According to HSE06 on r2SCAN geometries, an O atom (bonded to 2 In and 1 Ga at 1.83 to 2.31 Å) in amorphous indium gallium zinc oxide with an atomic ratio of In:Ga:Zn = 1:3:6 (pristine structure from quench run 2) (remark: such values missed their lab check; a learned potential made the glass) has an electric quadrupole coupling constant C_Q of the O-17 nucleus of 4.59 MHz. According to LAK on r2SCAN geometries, an O atom (bonded to 4 Zn; 3.09 Å from the defect) at an O vacancy holding one H (charge +1; as H on metal; the missing O was bonded to 2 In and 1 Zn; nearest metals Zn at 1.8 Å, In at 2.1 Å, Zn at 2.7 Å, In at 2.7 Å and Zn at 2.9 Å) in amorphous In-Zn-O with In:Zn = 1:3 (remark: such values missed their lab check; a learned potential made the glass; includes a lasting rearrangement of the glass) has an electric quadrupole coupling constant C_Q of the O-17 nucleus of 1.26 MHz. At the r²SCAN level, an O atom (bonded to 4 In; 3.86 Å from the defect) at an O vacancy holding one H (charge +1; as H on metal; the missing O was bonded to 2 In and 2 Ga; nearest metals In at 2.0 Å, Ga at 2.3 Å, In at 2.3 Å, Ga at 2.4 Å and In at 2.9 Å) in amorphous In-Ga-Zn oxide (In:Ga:Zn = 3:2:1) (remark: such values missed their lab check; a learned potential made the glass) shows an electric quadrupole coupling constant C_Q of the O-17 nucleus of 2.45 MHz and an asymmetry parameter η of the electric field gradient tensor of 0.68. At the r2SCAN with semicore states level, an O atom (bonded to 3 In at 2.10 to 2.14 Å) in a-InGaZnO4 (cooling rate 3 K/ps) (pristine structure from quench run 4) (remark: such values missed their lab check; a learned potential made the glass) shows an electric quadrupole coupling constant C_Q of the O-17 nucleus of 4.22 MHz. At the r²SCAN level, an O atom (bonded to 1 In and 2 Ga; 3.54 Å from the defect) at an O vacancy (charge 0; the missing O was bonded to 2 In and 1 Ga; nearest metals In at 1.8 Å, In at 2.3 Å, Ga at 3.0 Å, Ga at 3.1 Å and Ga at 3.3 Å) in amorphous In-Ga-O with In:Ga = 1:1 (remark: such values missed their lab check; a learned potential made the glass) shows an electric quadrupole coupling constant C_Q of the O-17 nucleus of 5.95 MHz and an asymmetry parameter η of the electric field gradient tensor of 0.44. At the r²SCAN level, an O atom (bonded to 4 In; 3.94 Å from the defect) at an O vacancy holding one H (charge +1; as H on metal; the missing O was bonded to 2 In and 2 Zn; nearest metals In at 2.1 Å, Zn at 2.2 Å, Zn at 2.6 Å, In at 2.6 Å and Zn at 3.3 Å) in amorphous In-Zn-O with In:Zn = 2:1 (remark: such values missed their lab check; a learned potential made the glass) shows an electric quadrupole coupling constant C_Q of the O-17 nucleus of 3.30 MHz and an asymmetry parameter η of the electric field gradient tensor of 0.27. At the LAK on r2SCAN geometries level, an O atom (bonded to 2 In and 2 Zn; 4.00 Å from the defect) at interstitial H (charge -1; as H on metal; nearest metals In at 1.9 Å, In at 1.9 Å, In at 3.1 Å, Zn at 3.1 Å and Zn at 3.2 Å) in amorphous In-Zn-O with In:Zn = 1:2 (remark: such values missed their lab check; a learned potential made the glass; usually not the lowest form at this charge) shows an electric quadrupole coupling constant C_Q of the O-17 nucleus of -1.31 MHz. According to HSE06 on r2SCAN geometries, an O atom (bonded to 3 Ga; to 4 Ga without the defect; 2.28 Å from the defect) at an O vacancy (charge 0; the missing O was bonded to 3 Ga; nearest metals Ga at 1.5 Å, Ga at 1.9 Å, Ga at 2.5 Å, Ga at 3.1 Å and Ga at 3.5 Å) in amorphous Ga-Zn-O with Ga:Zn = 5:1 (remark: such values missed their lab check; a learned potential made the glass) has an electric quadrupole coupling constant C_Q of the O-17 nucleus of 5.17 MHz. At the r²SCAN level, an O atom (bonded to 3 Ga; 3.96 Å from the defect) at an O vacancy holding one H (charge -1; as H on metal; the missing O was bonded to 3 Ga; nearest metals Ga at 1.9 Å, Ga at 1.9 Å, Ga at 2.3 Å, Zn at 3.2 Å and Ga at 3.3 Å) in amorphous Ga-Zn-O with Ga:Zn = 2:1 (remark: such values missed their lab check; a learned potential made the glass; metals trap two of the electrons, and in HSE06 such forms are almost never as stable as charge +1) shows an electric quadrupole coupling constant C_Q of the O-17 nucleus of 5.85 MHz and an asymmetry parameter η of the electric field gradient tensor of 0.28. According to LAK on r2SCAN geometries, an O atom (bonded to 4 In; 2.67 Å from the defect) at an O vacancy (charge 0; the missing O was bonded to 4 In; nearest metals In at 1.6 Å, In at 2.1 Å, In at 2.1 Å and In at 2.7 Å) in In2O3 in the amorphous state (remark: such values missed their lab check; a learned potential made the glass; it may ionize in a larger cell) has an electric quadrupole coupling constant C_Q of the O-17 nucleus of 2.57 MHz. At the r²SCAN level, an O atom (bonded to 3 Ga; 3.25 Å from the defect) at an O vacancy holding one H (charge -1; as H on metal; the missing O was bonded to 1 In and 2 Ga; nearest metals Ga at 1.5 Å, In at 1.6 Å, Ga at 2.3 Å, Ga at 3.3 Å and Zn at 3.6 Å) in amorphous indium gallium zinc oxide with an atomic ratio of In:Ga:Zn = 1:4:1 (remark: such values missed their lab check; a learned potential made the glass; metals trap two of the electrons, and in HSE06 such forms are almost never as stable as charge +1) shows an electric quadrupole coupling constant C_Q of the O-17 nucleus of 4.26 MHz and an asymmetry parameter η of the electric field gradient tensor of 0.61. At the LAK on r2SCAN geometries level, an O atom (bonded to 2 In, 1 Ga and 1 Zn at 1.85 to 2.31 Å) in amorphous indium gallium zinc oxide with an atomic ratio of In:Ga:Zn = 2:1:1 (pristine structure from quench run 4) (remark: such values missed their lab check; a learned potential made the glass; the sign means little, as η is near 1) shows an electric quadrupole coupling constant C_Q of the O-17 nucleus of -2.03 MHz. At the LAK on r2SCAN geometries level, an O atom (bonded to 1 In, 1 Ga and 2 Zn at 1.89 to 2.38 Å) in amorphous indium gallium zinc oxide with an atomic ratio of In:Ga:Zn = 1:1:4 (pristine structure from quench run 3) (remark: such values missed their lab check; a learned potential made the glass) shows an electric quadrupole coupling constant C_Q of the O-17 nucleus of 2.75 MHz. At the r²SCAN level, an O atom (bonded to 1 Ga and 2 Zn; to 1 In, 1 Ga and 1 Zn without the defect; 3.86 Å from the defect) at interstitial H (charge -1; as a hydroxyl; nearest metals In at 2.5 Å, In at 2.6 Å, In at 2.6 Å, Ga at 2.9 Å and In at 3.0 Å) in amorphous indium gallium zinc oxide with an atomic ratio of In:Ga:Zn = 1:2:1 (remark: such values missed their lab check; a learned potential made the glass; it may ionize in a larger cell; metals trap two of the electrons, and in HSE06 such forms are almost never as stable as charge +1; includes a lasting rearrangement of the glass) shows an electric quadrupole coupling constant C_Q of the O-17 nucleus of 5.59 MHz and an asymmetry parameter η of the electric field gradient tensor of 0.38. According to LAK on r2SCAN geometries, an O atom (of a hydroxyl; neighbours Zn at 2.12 Å (which has 4 O), In at 2.22 Å (6 O), In at 2.23 Å (5 O); H at 0.975 Å; 0.97 Å from the defect) at interstitial H (charge +1; as a hydroxyl; nearest metals In at 2.5 Å, Zn at 2.6 Å, In at 2.8 Å, In at 2.8 Å and Zn at 2.8 Å) in amorphous In-Ga-Zn oxide (In:Ga:Zn = 3:1:1) (remark: such values missed their lab check; a learned potential made the glass; includes a lasting rearrangement of the glass) has an electric quadrupole coupling constant C_Q of the O-17 nucleus of -6.34 MHz and an asymmetry parameter η of the electric field gradient tensor of 0.20. According to HSE06 on r2SCAN geometries, an O atom (bonded to 1 In and 2 Zn at 1.88 to 2.14 Å) in amorphous In-Ga-Zn oxide (In:Ga:Zn = 3:1:2) (defect-free, quenched sample 2) (remark: such values missed their lab check; a learned potential made the glass; the sign means little, as η is near 1) has an electric quadrupole coupling constant C_Q of the O-17 nucleus of 1.76 MHz. According to r²SCAN, an O atom (bonded to 3 In and 1 Zn; 3.15 Å from the defect) at an O vacancy (charge 0; the missing O was bonded to 3 In and 1 Zn; nearest metals Zn at 1.8 Å, In at 2.0 Å, In at 2.5 Å, In at 2.7 Å and Zn at 2.8 Å) in amorphous In-Zn oxide (In:Zn = 1:1) (remark: such values missed their lab check; a learned potential made the glass) has an electric quadrupole coupling constant C_Q of the O-17 nucleus of -2.68 MHz and an asymmetry parameter η of the electric field gradient tensor of 0.33. At the r2SCAN with semicore states level, an O atom (bonded to 3 In and 1 Zn at 1.98 to 2.19 Å) in amorphous indium gallium zinc oxide with an atomic ratio of In:Ga:Zn = 2:2:1 (pristine structure from quench run 7) (remark: such values missed their lab check; a learned potential made the glass) shows an electric quadrupole coupling constant C_Q of the O-17 nucleus of -2.03 MHz. According to HSE06 on r2SCAN geometries, an O atom (bonded to 2 In and 2 Zn; 3.63 Å from the defect) at an O vacancy (charge +2; the missing O was bonded to 1 In, 1 Ga and 2 Zn; nearest metals Zn at 2.1 Å, Zn at 2.2 Å, In at 2.4 Å, Ga at 2.5 Å and In at 3.0 Å) in amorphous indium gallium zinc oxide with an atomic ratio of In:Ga:Zn = 2:1:3 (remark: such values missed their lab check; a learned potential made the glass) has an electric quadrupole coupling constant C_Q of the O-17 nucleus of -3.42 MHz. According to LAK on r2SCAN geometries, an O atom (bonded to 3 In and 1 Ga; 3.33 Å from the defect) at an O vacancy (charge +2; the missing O was bonded to 3 In and 1 Ga; nearest metals Ga at 1.9 Å, In at 2.3 Å, In at 2.5 Å, In at 2.5 Å and In at 3.4 Å) in amorphous In-Ga-O with In:Ga = 3:1 (remark: such values missed their lab check; a learned potential made the glass; includes a lasting rearrangement of the glass) has an electric quadrupole coupling constant C_Q of the O-17 nucleus of 2.22 MHz. According to HSE06 on r2SCAN geometries, an O atom (bonded to 2 Ga and 1 Zn; 3.33 Å from the defect) at an O vacancy holding one H (charge +1; as H on metal; the missing O was bonded to 2 In and 1 Ga; nearest metals Ga at 1.8 Å, In at 2.1 Å, In at 2.2 Å, Ga at 3.1 Å and Ga at 3.2 Å) in amorphous indium gallium zinc oxide with an atomic ratio of In:Ga:Zn = 1:3:2 (remark: such values missed their lab check; a learned potential made the glass) has an electric quadrupole coupling constant C_Q of the O-17 nucleus of -4.30 MHz. At the HSE06 on r2SCAN geometries level, an O atom (bonded to 3 In; 3.70 Å from the defect) at an O vacancy holding one H (charge +1; as H on metal; the missing O was bonded to 1 In and 2 Ga; nearest metals Ga at 2.1 Å, Ga at 2.4 Å, In at 2.7 Å, Zn at 3.2 Å and Zn at 3.2 Å) in amorphous In-Ga-Zn oxide (In:Ga:Zn = 2:1:2) (remark: such values missed their lab check; a learned potential made the glass) shows an electric quadrupole coupling constant C_Q of the O-17 nucleus of 4.11 MHz. At the HSE06 on r2SCAN geometries level, an O atom (bonded to 1 Ga and 3 Zn; 2.87 Å from the defect) at an O vacancy (charge 0; the missing O was bonded to 2 Ga and 1 Zn; nearest metals Ga at 1.4 Å, Ga at 1.4 Å, Zn at 2.1 Å, In at 3.1 Å and Zn at 3.2 Å) in amorphous indium gallium zinc oxide with an atomic ratio of In:Ga:Zn = 1:1:2 (remark: such values missed their lab check; a learned potential made the glass) shows an electric quadrupole coupling constant C_Q of the O-17 nucleus of -2.69 MHz. At the HSE06 on r2SCAN geometries level, an O atom (bonded to 2 In and 1 Zn; 2.92 Å from the defect) at an O vacancy holding two H (charge +2; as one H on metal and a hydroxyl; the missing O was bonded to 3 In and 1 Zn; nearest metals In at 2.1 Å, In at 2.1 Å, In at 2.6 Å, Zn at 2.7 Å and In at 3.6 Å) in amorphous In-Ga-Zn oxide (In:Ga:Zn = 5:1:3) (remark: such values missed their lab check; a learned potential made the glass; includes a lasting rearrangement of the glass) shows an electric quadrupole coupling constant C_Q of the O-17 nucleus of 3.51 MHz.